Calculated properties

InGaZnO4 (amorphous), Zn atom (bonded to 5 O at 1.87 to 2.26 Å), quenched sample no. 5, free of defects by HSE06 on r2SCAN geometries (remark: such values missed their lab check; a learned potential made the glass) => quadrupole coupling C_Q of ⁶⁷Zn 28.4 MHz